Relaxed structures from a DFT study of Re on Ag's site at the 1/2⟨110⟩ edge dislocation in Ag (Fm-3m)

They can include metastable forms and reference structures, such as a clean host or a free molecule. Learned potentials proposed many of the starting structures, and made any amorphous part.

The defect in the dipole's cell (Ag743Re), relaxed in PBEsol with the first 504 atoms held:
744
Lattice="44.7243 0 0 0.0742 28.0606 2.4825 0 0 9.93" pbc="T T T"
Ag 2.851 1.278 0.74
Ag 17.828 1.309 0.727
Ag 5.831 1.37 0.713
Ag 8.823 1.406 0.7
Ag 11.834 1.407 0.698
Ag 14.84 1.382 0.706
Ag 21.371 8.113 0.733
Ag 35.686 0.871 0.828
Ag 38.652 0.923 0.821
Ag 41.619 1.02 0.801
Ag 44.594 1.149 0.772
Ag 20.813 1.187 0.76
Ag 2.205 8.219 0.763
Ag 18.615 8.267 0.823
Ag 4.942 8.344 0.886
Ag 15.89 8.344 0.969
Ag 7.666 8.354 1.034
Ag 10.408 8.318 1.119
Ag 13.159 8.323 1.093
Ag 7.291 3.689 1.427
Ag 10.323 3.689 1.405
Ag 13.361 3.683 1.412
Ag 16.388 3.652 1.448
Ag 22.384 3.413 1.539
Ag 1.283 3.509 1.516
Ag 19.396 3.549 1.497
Ag 4.277 3.631 1.471
Ag 34.165 10.188 1.512
Ag 36.99 10.206 1.524
Ag 39.812 10.262 1.542
Ag 28.304 3.215 1.581
Ag 31.247 3.175 1.585
Ag 34.188 3.17 1.587
Ag 37.128 3.201 1.586
Ag 25.353 3.294 1.567
Ag 40.073 3.27 1.574
Ag 43.03 3.377 1.551
Ag 42.62 10.367 1.566
Ag 0.684 10.513 1.605
Ag 20.121 10.562 1.635
Ag 39.712 17.345 1.584
Ag 3.462 10.659 1.667
Ag 6.243 10.733 1.748
Ag 17.342 10.686 1.708
Ag 42.49 17.479 1.653
Ag 0.55 17.631 1.697
Ag 3.353 17.748 1.724
Ag 6.171 17.817 1.743
Ag 14.646 17.824 1.748
Ag 9.02 10.729 1.817
Ag 11.79 10.718 1.832
Ag 14.562 10.723 1.789
Ag 8.997 17.844 1.758
Ag 11.822 17.844 1.761
Ag 8.808 5.973 2.09
Ag 11.844 5.965 2.076
Ag 14.892 5.957 2.115
Ag 17.975 5.896 2.209
Ag 5.738 5.956 2.161
Ag 41.464 5.625 2.344
Ag 23.972 5.651 2.331
Ag 44.409 5.737 2.311
Ag 21.005 5.773 2.288
Ag 2.676 5.865 2.253
Ag 29.819 5.511 2.363
Ag 32.726 5.492 2.366
Ag 35.631 5.503 2.367
Ag 38.542 5.545 2.361
Ag 26.904 5.562 2.354
Ag 38.371 12.588 2.378
Ag 41.173 12.672 2.41
Ag 43.964 12.809 2.443
Ag 7.437 27.154 2.445
Ag 10.408 27.176 2.444
Ag 13.383 27.163 2.445
Ag 2.026 12.96 2.481
Ag 4.818 13.067 2.527
Ag 40.976 19.775 2.482
Ag 40.269 26.726 2.541
Ag 43.249 26.849 2.509
Ag 1.503 26.981 2.479
Ag 4.472 27.089 2.455
Ag 16.354 27.112 2.452
Ag 7.614 13.105 2.576
Ag 10.404 13.104 2.605
Ag 13.193 13.098 2.594
Ag 15.985 13.076 2.55
Ag 43.745 19.926 2.555
Ag 1.839 20.052 2.575
Ag 4.688 20.14 2.578
Ag 7.549 20.188 2.581
Ag 10.413 20.203 2.584
Ag 13.275 20.193 2.583
Ag 37.287 26.649 2.564
Ag 1.36 1.215 3.238
Ag 4.34 1.331 3.207
Ag 19.32 1.252 3.226
Ag 7.325 1.394 3.187
Ag 10.328 1.41 3.181
Ag 13.339 1.399 3.183
Ag 16.335 1.353 3.197
Ag 31.307 7.837 3.17
Ag 34.17 7.833 3.171
Ag 25.595 7.933 3.179
Ag 28.447 7.867 3.174
Ag 37.033 7.854 3.174
Ag 39.893 7.911 3.177
Ag 22.768 8.042 3.195
Ag 42.737 8.008 3.181
Ag 0.821 8.142 3.21
Ag 39.749 14.986 3.238
Ag 34.2 0.86 3.31
Ag 37.169 0.891 3.308
Ag 40.134 0.966 3.295
Ag 43.105 1.082 3.269
Ag 19.987 8.192 3.252
Ag 3.578 8.291 3.299
Ag 42.539 15.107 3.282
Ag 0.601 15.26 3.319
Ag 17.251 8.322 3.375
Ag 6.304 8.363 3.445
Ag 3.395 15.386 3.351
Ag 6.198 15.457 3.383
Ag 9.004 15.478 3.409
Ag 11.808 15.476 3.415
Ag 14.612 15.46 3.395
Ag 0.195 22.325 3.434
Ag 3.134 22.431 3.405
Ag 6.052 22.502 3.391
Ag 8.961 22.537 3.387
Ag 11.866 22.54 3.388
Ag 14.774 22.515 3.392
Ag 14.527 8.338 3.522
Ag 41.941 22.197 3.485
Ag 9.034 8.334 3.572
Ag 11.785 8.315 3.603
Ag 38.895 22.092 3.571
Ag 5.781 3.67 3.93
Ag 8.806 3.692 3.894
Ag 11.843 3.686 3.887
Ag 14.876 3.675 3.91
Ag 23.871 3.349 4.037
Ag 41.549 3.32 4.047
Ag 44.516 3.442 4.017
Ag 20.892 3.481 4.002
Ag 2.778 3.575 3.977
Ag 17.894 3.609 3.955
Ag 35.578 10.193 3.999
Ag 38.402 10.228 4.015
Ag 41.218 10.309 4.035
Ag 26.83 3.249 4.058
Ag 29.776 3.19 4.066
Ag 32.718 3.168 4.068
Ag 35.658 3.181 4.069
Ag 38.599 3.23 4.064
Ag 44.016 10.436 4.065
Ag 2.073 10.59 4.115
Ag 41.101 17.405 4.104
Ag 18.733 10.634 4.151
Ag 4.852 10.708 4.189
Ag 15.952 10.715 4.233
Ag 43.88 17.557 4.16
Ag 1.949 17.695 4.195
Ag 4.76 17.789 4.216
Ag 7.584 17.835 4.234
Ag 10.41 17.846 4.244
Ag 13.234 17.837 4.239
Ag 43.327 24.556 4.23
Ag 1.575 24.684 4.197
Ag 4.529 24.784 4.176
Ag 7.472 24.844 4.168
Ag 16.298 24.805 4.175
Ag 10.412 24.866 4.168
Ag 13.353 24.854 4.169
Ag 7.633 10.738 4.27
Ag 10.406 10.721 4.314
Ag 13.175 10.72 4.3
Ag 40.337 24.427 4.273
Ag 16.433 5.937 4.64
Ag 7.278 5.972 4.6
Ag 10.327 5.968 4.559
Ag 13.363 5.963 4.571
Ag 19.499 5.839 4.736
Ag 4.199 5.92 4.693
Ag 28.363 5.532 4.842
Ag 31.273 5.498 4.847
Ag 34.178 5.494 4.849
Ag 37.086 5.52 4.848
Ag 25.441 5.602 4.827
Ag 40.001 5.581 4.837
Ag 22.495 5.708 4.795
Ag 42.932 5.678 4.812
Ag 1.173 5.801 4.769
Ag 36.968 12.568 4.845
Ag 39.773 12.623 4.877
Ag 42.57 12.736 4.909
Ag 0.633 12.886 4.944
Ag 39.609 19.711 4.902
Ag 2.988 27.04 4.948
Ag 5.954 27.127 4.931
Ag 14.869 27.143 4.93
Ag 17.839 27.069 4.942
Ag 8.922 27.17 4.926
Ag 11.896 27.174 4.927
Ag 3.421 13.022 4.986
Ag 17.383 13.045 5.007
Ag 6.216 13.094 5.035
Ag 42.354 19.851 5.01
Ag 38.779 26.68 5.037
Ag 41.759 26.784 5.008
Ag 44.739 26.916 4.976
Ag 9.01 13.107 5.078
Ag 11.798 13.101 5.087
Ag 14.588 13.092 5.058
Ag 0.425 19.994 5.052
Ag 3.261 20.101 5.06
Ag 6.118 20.168 5.062
Ag 8.981 20.199 5.065
Ag 11.844 20.201 5.067
Ag 14.705 20.178 5.064
Ag 44.594 1.149 5.736
Ag 20.813 1.187 5.725
Ag 2.851 1.278 5.705
Ag 17.828 1.309 5.692
Ag 5.831 1.37 5.678
Ag 8.823 1.406 5.665
Ag 11.834 1.407 5.663
Ag 14.84 1.382 5.671
Ag 29.877 7.848 5.654
Ag 32.739 7.832 5.652
Ag 35.602 7.84 5.655
Ag 27.019 7.895 5.659
Ag 38.464 7.878 5.658
Ag 24.177 7.982 5.667
Ag 41.318 7.954 5.66
Ag 21.371 8.113 5.698
Ag 44.147 8.07 5.673
Ag 2.206 8.219 5.728
Ag 38.352 14.95 5.695
Ag 41.145 15.039 5.744
Ag 35.686 0.87 5.793
Ag 38.651 0.923 5.786
Ag 41.619 1.02 5.766
Ag 18.615 8.267 5.788
Ag 43.932 15.184 5.784
Ag 1.997 15.329 5.818
Ag 4.796 15.429 5.849
Ag 4.942 8.344 5.851
Ag 15.89 8.344 5.934
Ag 16.013 15.44 5.86
Ag 7.601 15.472 5.88
Ag 10.407 15.479 5.898
Ag 13.21 15.471 5.89
Ag 43.437 22.262 5.939
Ag 1.668 22.382 5.9
Ag 4.594 22.471 5.879
Ag 7.507 22.523 5.871
Ag 10.414 22.542 5.87
Ag 13.32 22.531 5.872
Ag 7.666 8.354 5.999
Ag 40.428 22.137 6.005
Ag 10.408 8.318 6.084
Ag 13.159 8.323 6.058
Ag 4.277 3.631 6.436
Ag 7.291 3.689 6.392
Ag 10.324 3.689 6.37
Ag 13.361 3.683 6.378
Ag 16.388 3.652 6.413
Ag 28.304 3.215 6.546
Ag 25.353 3.294 6.532
Ag 40.073 3.27 6.54
Ag 22.384 3.413 6.504
Ag 43.03 3.377 6.516
Ag 1.283 3.509 6.481
Ag 19.396 3.549 6.462
Ag 34.165 10.188 6.477
Ag 36.99 10.206 6.489
Ag 39.812 10.262 6.507
Ag 42.62 10.367 6.531
Ag 39.712 17.345 6.549
Ag 31.247 3.175 6.55
Ag 34.188 3.17 6.552
Ag 37.128 3.201 6.55
Ag 0.684 10.512 6.57
Ag 20.121 10.562 6.6
Ag 3.462 10.659 6.632
Ag 42.49 17.479 6.618
Ag 8.942 24.859 6.65
Ag 6.243 10.733 6.713
Ag 17.343 10.687 6.673
Ag 0.55 17.631 6.662
Ag 3.353 17.748 6.689
Ag 6.171 17.817 6.708
Ag 8.997 17.844 6.723
Ag 11.822 17.844 6.725
Ag 14.646 17.824 6.713
Ag 41.834 24.489 6.733
Ag 0.092 24.622 6.695
Ag 3.054 24.738 6.667
Ag 6.001 24.819 6.653
Ag 14.825 24.834 6.654
Ag 11.883 24.864 6.651
Ag 9.02 10.73 6.781
Ag 11.79 10.718 6.797
Ag 14.563 10.723 6.754
Ag 38.835 24.379 6.779
Ag 11.843 5.965 7.041
Ag 5.738 5.956 7.126
Ag 8.807 5.973 7.055
Ag 14.893 5.957 7.08
Ag 2.676 5.865 7.218
Ag 17.974 5.896 7.174
Ag 29.819 5.511 7.328
Ag 32.726 5.492 7.331
Ag 35.631 5.503 7.332
Ag 38.542 5.546 7.326
Ag 26.904 5.562 7.319
Ag 41.464 5.625 7.309
Ag 23.972 5.651 7.296
Ag 44.409 5.737 7.276
Ag 21.005 5.773 7.252
Ag 38.371 12.589 7.343
Ag 41.173 12.673 7.375
Ag 43.964 12.809 7.408
Ag 2.026 12.96 7.446
Ag 40.976 19.775 7.447
Ag 1.503 26.981 7.444
Ag 4.472 27.089 7.42
Ag 16.354 27.112 7.416
Ag 7.437 27.154 7.41
Ag 10.408 27.176 7.409
Ag 13.383 27.163 7.411
Ag 4.818 13.067 7.492
Ag 7.614 13.105 7.541
Ag 15.985 13.076 7.515
Ag 43.745 19.926 7.52
Ag 1.839 20.052 7.54
Ag 4.688 20.14 7.543
Ag 7.549 20.188 7.546
Ag 10.413 20.203 7.549
Ag 13.275 20.193 7.548
Ag 37.287 26.649 7.529
Ag 40.269 26.726 7.506
Ag 43.249 26.849 7.474
Ag 10.404 13.104 7.57
Ag 13.192 13.098 7.559
Ag 10.327 1.41 8.146
Ag 13.339 1.398 8.148
Ag 31.307 7.837 8.135
Ag 34.17 7.833 8.136
Ag 25.595 7.933 8.144
Ag 28.447 7.867 8.139
Ag 37.033 7.854 8.139
Ag 39.893 7.911 8.141
Ag 42.737 8.008 8.146
Ag 43.105 1.082 8.234
Ag 1.36 1.215 8.203
Ag 4.34 1.331 8.172
Ag 19.32 1.252 8.191
Ag 7.325 1.394 8.152
Ag 16.335 1.353 8.162
Ag 22.768 8.043 8.16
Ag 0.821 8.142 8.175
Ag 19.987 8.192 8.217
Ag 39.749 14.986 8.203
Ag 42.539 15.107 8.247
Ag 34.2 0.86 8.275
Ag 37.169 0.891 8.273
Ag 40.134 0.966 8.26
Ag 3.578 8.291 8.264
Ag 17.251 8.322 8.34
Ag 0.601 15.26 8.284
Ag 3.395 15.386 8.316
Ag 6.198 15.457 8.348
Ag 6.304 8.363 8.41
Ag 9.004 15.478 8.374
Ag 11.808 15.476 8.38
Ag 14.612 15.46 8.36
Ag 41.941 22.198 8.45
Ag 0.196 22.325 8.399
Ag 3.134 22.43 8.37
Ag 6.052 22.502 8.356
Ag 8.961 22.537 8.352
Ag 11.866 22.54 8.353
Ag 14.774 22.515 8.357
Ag 9.034 8.333 8.537
Ag 14.527 8.338 8.487
Ag 38.895 22.092 8.536
Ag 11.785 8.315 8.568
Ag 2.778 3.575 8.942
Ag 17.894 3.609 8.92
Ag 5.782 3.67 8.895
Ag 8.805 3.692 8.86
Ag 11.843 3.686 8.852
Ag 14.877 3.675 8.874
Ag 26.83 3.249 9.023
Ag 29.776 3.19 9.031
Ag 32.718 3.168 9.033
Ag 35.658 3.181 9.034
Ag 38.599 3.23 9.029
Ag 23.871 3.349 9.002
Ag 41.55 3.319 9.012
Ag 44.516 3.442 8.982
Ag 20.893 3.481 8.967
Ag 35.578 10.193 8.964
Ag 38.402 10.228 8.98
Ag 41.218 10.309 9
Ag 44.016 10.436 9.03
Ag 2.073 10.59 9.08
Ag 18.732 10.634 9.116
Ag 41.101 17.405 9.068
Ag 43.88 17.557 9.124
Ag 4.529 24.783 9.141
Ag 7.472 24.844 9.133
Ag 16.298 24.805 9.14
Ag 10.413 24.866 9.133
Ag 13.353 24.854 9.134
Ag 4.852 10.708 9.154
Ag 7.633 10.737 9.235
Ag 15.952 10.715 9.198
Ag 1.949 17.695 9.159
Ag 4.761 17.789 9.18
Ag 7.584 17.835 9.198
Ag 10.41 17.847 9.208
Ag 13.234 17.837 9.203
Ag 40.337 24.427 9.238
Ag 43.327 24.556 9.195
Ag 1.575 24.684 9.162
Ag 10.405 10.721 9.279
Ag 13.175 10.721 9.265
Ag 10.328 5.968 9.524
Ag 13.363 5.963 9.535
Ag 16.434 5.937 9.606
Ag 7.278 5.973 9.566
Ag 1.173 5.801 9.734
Ag 19.5 5.839 9.701
Ag 4.199 5.92 9.658
Ag 28.363 5.532 9.807
Ag 31.273 5.498 9.812
Ag 34.178 5.494 9.814
Ag 37.086 5.52 9.813
Ag 25.441 5.602 9.792
Ag 40.001 5.581 9.802
Ag 22.495 5.708 9.76
Ag 42.932 5.678 9.777
Ag 36.968 12.568 9.81
Ag 39.773 12.623 9.842
Ag 42.57 12.736 9.874
Ag 0.633 12.886 9.909
Ag 39.609 19.711 9.866
Ag 44.739 26.916 9.94
Ag 2.988 27.04 9.912
Ag 5.954 27.127 9.895
Ag 14.869 27.143 9.894
Ag 17.839 27.069 9.906
Ag 8.921 27.17 9.89
Ag 11.896 27.174 9.892
Ag 3.421 13.022 9.951
Ag 17.383 13.045 9.972
Ag 6.216 13.094 10
Ag 9.01 13.106 10.043
Ag 14.588 13.092 10.023
Ag 42.354 19.851 9.974
Ag 0.425 19.994 10.016
Ag 3.261 20.101 10.024
Ag 6.118 20.168 10.026
Ag 8.981 20.199 10.029
Ag 11.844 20.201 10.031
Ag 14.705 20.178 10.028
Ag 38.779 26.68 10.001
Ag 41.759 26.784 9.972
Ag 11.798 13.101 10.052
Ag 29.877 7.848 10.619
Ag 32.739 7.832 10.617
Ag 35.602 7.84 10.62
Ag 27.019 7.895 10.624
Ag 38.464 7.878 10.623
Ag 24.177 7.982 10.632
Ag 41.318 7.954 10.625
Ag 44.147 8.07 10.638
Ag 38.352 14.95 10.66
Ag 41.145 15.039 10.708
Ag 43.932 15.184 10.748
Ag 1.997 15.329 10.782
Ag 4.796 15.429 10.813
Ag 16.014 15.439 10.824
Ag 7.601 15.472 10.844
Ag 4.595 22.471 10.843
Ag 7.507 22.523 10.835
Ag 10.414 22.542 10.834
Ag 13.32 22.531 10.836
Ag 10.406 15.479 10.862
Ag 13.21 15.471 10.854
Ag 43.437 22.262 10.903
Ag 1.668 22.382 10.864
Ag 40.428 22.137 10.969
Ag 3.054 24.739 11.631
Ag 6.002 24.819 11.617
Ag 14.825 24.834 11.618
Ag 8.943 24.859 11.614
Ag 11.883 24.864 11.615
Ag 38.835 24.379 11.743
Ag 41.834 24.489 11.697
Ag 0.092 24.622 11.659
Ag 26.768 0.942 0.817
Ag 29.737 0.879 0.826
Ag 32.712 0.857 0.827
Ag 23.796 1.051 0.792
Ag 28.517 10.223 1.528
Ag 31.339 10.193 1.514
Ag 25.702 10.291 1.552
Ag 22.904 10.408 1.586
Ag 25.846 17.406 1.587
Ag 23.06 17.518 1.653
Ag 20.274 17.666 1.697
Ag 17.466 17.769 1.726
Ag 30.019 19.703 2.214
Ag 32.777 19.716 2.152
Ag 35.524 19.691 2.206
Ag 32.761 12.555 2.338
Ag 35.566 12.557 2.349
Ag 38.25 19.675 2.345
Ag 27.155 12.615 2.384
Ag 29.957 12.572 2.351
Ag 24.357 12.712 2.42
Re 27.314 19.684 2.355
Ag 21.567 12.853 2.458
Ag 18.779 12.996 2.499
Ag 24.595 19.814 2.479
Ag 25.292 26.749 2.535
Ag 22.305 26.885 2.501
Ag 19.325 27.015 2.47
Ag 21.808 19.961 2.551
Ag 18.984 20.08 2.574
Ag 16.134 20.155 2.579
Ag 31.272 26.625 2.572
Ag 34.286 26.623 2.572
Ag 28.276 26.662 2.562
Ag 31.375 14.933 3.151
Ag 34.163 14.927 3.154
Ag 36.954 14.932 3.187
Ag 25.789 15.024 3.24
Ag 28.582 14.954 3.189
Ag 28.253 0.907 3.305
Ag 31.224 0.863 3.31
Ag 25.283 0.992 3.288
Ag 22.303 1.118 3.261
Ag 22.998 15.146 3.285
Ag 20.211 15.297 3.325
Ag 17.415 15.406 3.359
Ag 20.632 22.357 3.426
Ag 17.694 22.454 3.402
Ag 23.606 22.23 3.478
Ag 26.654 22.08 3.55
Ag 29.717 22.07 3.641
Ag 32.772 22.067 3.677
Ag 35.816 22.06 3.656
Ag 32.774 17.315 3.92
Ag 29.927 10.205 4.001
Ag 32.753 10.187 3.993
Ag 24.301 10.344 4.049
Ag 27.108 10.251 4.021
Ag 30.009 17.305 3.955
Ag 35.544 17.299 3.95
Ag 38.323 17.309 4.025
Ag 27.229 17.355 4.007
Ag 21.51 10.482 4.09
Ag 24.439 17.437 4.105
Ag 21.665 17.595 4.16
Ag 18.87 17.723 4.195
Ag 16.056 17.802 4.22
Ag 22.228 24.589 4.22
Ag 19.254 24.715 4.191
Ag 31.248 24.34 4.342
Ag 34.297 24.342 4.346
Ag 25.225 24.449 4.268
Ag 28.218 24.362 4.316
Ag 37.328 24.351 4.319
Ag 31.397 19.716 4.646
Ag 34.148 19.71 4.648
Ag 28.664 19.698 4.737
Ag 28.556 12.587 4.849
Ag 31.36 12.559 4.824
Ag 34.163 12.555 4.824
Ag 36.884 19.673 4.751
Ag 25.755 12.655 4.884
Ag 22.96 12.775 4.921
Ag 25.961 19.735 4.879
Ag 20.175 12.931 4.96
Ag 23.206 19.885 5.003
Ag 26.782 26.7 5.034
Ag 23.798 26.817 5
Ag 20.816 26.951 4.967
Ag 20.406 20.026 5.05
Ag 17.564 20.122 5.059
Ag 29.77 26.639 5.051
Ag 32.779 26.621 5.054
Ag 35.79 26.631 5.052
Ag 29.979 14.939 5.649
Ag 32.767 14.932 5.63
Ag 35.557 14.927 5.649
Ag 27.185 14.983 5.691
Ag 24.393 15.074 5.746
Ag 26.768 0.943 5.783
Ag 29.737 0.881 5.791
Ag 32.712 0.857 5.792
Ag 23.794 1.054 5.758
Ag 21.607 15.226 5.788
Ag 18.814 15.36 5.824
Ag 22.113 22.295 5.93
Ag 19.158 22.41 5.895
Ag 16.232 22.488 5.877
Ag 25.129 22.161 5.996
Ag 28.199 22.083 6.101
Ag 37.352 22.067 6.101
Ag 31.251 22.069 6.156
Ag 34.289 22.064 6.156
Ag 31.387 17.315 6.412
Ag 34.157 17.309 6.411
Ag 28.517 10.221 6.493
Ag 31.34 10.193 6.479
Ag 25.702 10.289 6.516
Ag 28.613 17.318 6.459
Ag 36.931 17.296 6.467
Ag 25.834 17.378 6.541
Ag 22.903 10.407 6.55
Ag 23.057 17.517 6.618
Ag 20.27 17.665 6.662
Ag 17.465 17.769 6.691
Ag 23.721 24.518 6.722
Ag 20.737 24.656 6.687
Ag 17.774 24.765 6.663
Ag 29.737 24.35 6.817
Ag 32.777 24.346 6.831
Ag 35.813 24.342 6.818
Ag 26.72 24.4 6.778
Ag 32.769 19.719 7.114
Ag 30.025 19.699 7.176
Ag 35.519 19.691 7.171
Ag 27.154 12.611 7.348
Ag 29.957 12.57 7.317
Ag 32.76 12.557 7.303
Ag 35.566 12.557 7.314
Ag 27.306 19.696 7.318
Ag 38.246 19.675 7.31
Ag 24.357 12.709 7.385
Ag 21.568 12.855 7.422
Ag 24.581 19.805 7.446
Ag 19.326 27.015 7.435
Ag 18.78 12.996 7.465
Ag 21.811 19.962 7.517
Ag 18.987 20.08 7.537
Ag 16.136 20.155 7.544
Ag 31.273 26.627 7.537
Ag 34.287 26.625 7.537
Ag 28.275 26.667 7.527
Ag 25.289 26.755 7.5
Ag 22.308 26.882 7.465
Ag 31.373 14.934 8.12
Ag 34.161 14.928 8.117
Ag 22.304 1.119 8.225
Ag 36.954 14.932 8.153
Ag 25.788 15.016 8.203
Ag 28.581 14.951 8.152
Ag 28.252 0.905 8.27
Ag 31.224 0.863 8.276
Ag 25.283 0.991 8.254
Ag 23 15.147 8.253
Ag 20.213 15.299 8.288
Ag 17.415 15.407 8.325
Ag 23.611 22.229 8.44
Ag 20.632 22.358 8.393
Ag 17.692 22.454 8.367
Ag 26.643 22.113 8.524
Ag 29.723 22.063 8.625
Ag 32.774 22.068 8.644
Ag 35.816 22.06 8.618
Ag 29.998 17.311 8.914
Ag 32.772 17.314 8.885
Ag 35.542 17.3 8.915
Ag 27.108 10.25 8.987
Ag 29.927 10.205 8.966
Ag 32.753 10.188 8.957
Ag 24.301 10.344 9.014
Ag 27.222 17.327 8.98
Ag 38.321 17.309 8.99
Ag 21.51 10.483 9.054
Ag 24.446 17.44 9.068
Ag 21.667 17.596 9.124
Ag 18.87 17.723 9.161
Ag 16.057 17.802 9.185
Ag 25.216 24.457 9.233
Ag 22.227 24.588 9.186
Ag 19.252 24.715 9.156
Ag 31.255 24.344 9.309
Ag 34.297 24.343 9.313
Ag 28.227 24.361 9.283
Ag 37.328 24.351 9.283
Ag 31.394 19.712 9.618
Ag 34.146 19.71 9.609
Ag 36.883 19.674 9.717
Ag 28.555 12.588 9.814
Ag 31.36 12.559 9.79
Ag 34.162 12.556 9.788
Ag 25.755 12.656 9.849
Ag 28.653 19.677 9.752
Ag 22.961 12.777 9.887
Ag 20.175 12.931 9.925
Ag 25.95 19.74 9.891
Ag 20.816 26.951 9.931
Ag 23.202 19.888 9.975
Ag 20.404 20.027 10.012
Ag 17.565 20.122 10.024
Ag 29.771 26.64 10.015
Ag 32.78 26.623 10.021
Ag 35.79 26.631 10.017
Ag 26.782 26.698 9.999
Ag 23.797 26.819 9.966
Ag 29.975 14.945 10.616
Ag 32.766 14.932 10.596
Ag 35.556 14.928 10.614
Ag 27.185 14.981 10.662
Ag 24.398 15.085 10.715
Ag 21.608 15.225 10.753
Ag 18.816 15.361 10.789
Ag 16.231 22.489 10.843
Ag 22.114 22.297 10.897
Ag 19.157 22.411 10.86
Ag 25.128 22.168 10.966
Ag 28.154 22.047 11.067
Ag 31.258 22.067 11.117
Ag 34.293 22.063 11.122
Ag 37.352 22.067 11.067
Ag 28.608 17.333 11.438
Ag 31.383 17.317 11.376
Ag 34.155 17.309 11.376
Ag 36.93 17.296 11.432
Ag 17.773 24.765 11.629
Ag 26.725 24.395 11.742
Ag 23.719 24.522 11.69
Ag 20.735 24.657 11.651
Ag 29.731 24.342 11.773
Ag 32.773 24.343 11.797
Ag 35.814 24.342 11.784
